First-principles data

GAM gives Au3InSbBi (P21/m) a density of states within about 0.4 eV of the Fermi level of 0.422 states/eV per atom.

LDA gives Pt3Ag4 (R3) a density of states within about 0.4 eV of the Fermi level of 0.679 states/eV per atom.

WC gives ScVAu4 (P4/mmm) a density of states within about 0.4 eV of the Fermi level of 0.617 states/eV per atom, a spin polarisation near the Fermi level of 45.93 % and a largest spin moment on one atom of 1.895 μB.

PBEsol predicts that Ni incorporated on the Mn sublattice in L21 MnPd2In (1 in 8) has a density of states within about 0.4 eV of the Fermi level of 0.511 states/eV per atom, a spin polarisation near the Fermi level of -27.13 %, a net spin moment of the cell of 30.27 μB and a largest spin moment on one atom of 3.991 μB.

optPBE-vdW gives VHfNbC3 (P3m1) a density of states within about 0.4 eV of the Fermi level of 0.347 states/eV per atom.

AM05 predicts that Y3Pd8Au (Cm) has a density of states within about 0.4 eV of the Fermi level of 0.513 states/eV per atom.

AM05 gives Y6Ga2Al (P-62m) a density of states within about 0.4 eV of the Fermi level of 1.311 states/eV per atom.

r²SCAN gives W incorporated on the Ga sublattice in Ti2GaN MAX phase (1 in 8) a density of states within about 0.4 eV of the Fermi level of 0.426 states/eV per atom.